Simulation summary

When Na₂HgSiSe₄ in I4̄2m, #121 is calculated with HISS, the theoretical minimum direct band gap is 2.942 eV, the hole effective mass (harmonic mean over directions) is 0.859 m0, the isotropic shear modulus μ (Hill approximation) is 12.50 GPa, the isotropic Young's modulus in the Voigt–Reuss–Hill (VRH) scheme is 32.88 GPa, the C11 is 38.22 GPa and the C12 is 26.79 GPa.

When ZnTe in F4̄3m, #216 (+1.6% uniaxial deformation along [111]) is calculated with PBEsol, the theoretical minimum direct band gap is 1.145 eV. Experiment gives unstrained ZnTe (sphalerite, F-43m) a band gap of 2.25 eV (at Γ).

When ilmenite-type ZnGeO₃ in R3̄, #148 is calculated with GW (G₀W₀@r²SCAN), the theoretical minimum direct band gap is 4.962 eV.

We ran HSE06 on RbLiWO₄ in I4̄, #82 (uniaxial [001] strain of -3.6%, laterally clamped) and found that its theoretical minimum direct band gap is 6.549 eV.

We ran AM05 on LuAgOS in Cmme, #67 (in the LuAuOS lattice) and found that its theoretical minimum direct band gap is 1.323 eV.

When GeSi₅ in I4̄m2, #119 is calculated with HSE06, the theoretical minimum direct band gap is 1.194 eV.

When LiScPtSn in F4̄3m, #216 ((001) in-plane biaxial strain of +3%) is calculated with PBEsol, the theoretical minimum direct band gap is 1.296 eV.

When ordered InSe₀.₅S₀.₅ in R3m, #160 is calculated with DD-RSH-CAM, the theoretical minimum direct band gap is 1.546 eV.

When MgHg2Zn2Se5 in I-4m2 is calculated with GW (G₀W₀@r²SCAN), the theoretical minimum direct band gap is 1.348 eV.

When RaMgPH in P3m1, #156 (+1% (0001) biaxial strain, out-of-plane dimension fixed) is calculated with HSE06, the theoretical minimum direct band gap is 3.015 eV, the strain energy per atom is 1.722 meV/atom and the direction-averaged in-plane stress σip (positive for tension) is 1.277 GPa.

When Bi₂O₂BrI in P4mm, #99 is calculated with r²SCAN+D3(BJ), the theoretical minimum direct band gap is 2.345 eV.

When SO₃ in P2₁/c, #14 (applied [001]–[010] shear of +4.5%) is calculated with r²SCAN+rVV10, the theoretical minimum direct band gap is 6.212 eV.

When ordered Sr₂Se₀.₅S₂.₅ in Cm, #8 is calculated with r2SCAN, the theoretical minimum direct band gap is 2.103 eV.

When ZnHgTi₂O₆ in R3, #146 (+2.4% uniaxial deformation along [0001]) is calculated with LDA, the theoretical minimum direct band gap is 2.456 eV.

We ran HSE06 on Mg₄Cd₂TeSe₅ in P1, #1 (-2% uniaxial deformation along [001]) and found that its theoretical minimum direct band gap is 2.659 eV.

When LuAlO₃ in P2₁/m, #11 (in the ScAlO₃ lattice) is calculated with r2SCAN, the theoretical minimum direct band gap is 5.180 eV.

We ran DD-RSH-CAM+SOC on MgCdZn2Te4 in P-42m and found that its theoretical minimum direct band gap is 2.246 eV.

When C2Cl4S2 in P21/c is calculated with DD-RSH-CAM, the theoretical minimum direct band gap is 5.943 eV.

We ran SCAN on CaPbC₄N₄S₄ in C2, #5 and found that its theoretical minimum direct band gap is 3.205 eV.

We ran PBEsol on SrBiBS₄ in C2/m, #12 ((100) in-plane biaxial strain of -1.2%) and found that its theoretical minimum direct band gap is 1.462 eV.

We ran HSE06 on kesterite Cu₂ZnSnS₄ and found that its theoretical minimum direct band gap is 1.307 eV.

We ran HSE06 on Sn in Cmcm and found that its theoretical minimum direct band gap is 0.459 eV. Measurements on Sn (α, Fd-3m) find a band gap of 0.0 eV (0 K).

When FrGaTe2 in P63/mmc is calculated with HSE12s, the theoretical minimum direct band gap is 0.676 eV.

When ordered In₀.₂₅Al₀.₇₅As in Amm2, #38 is calculated with M11, the theoretical minimum direct band gap is 5.963 eV.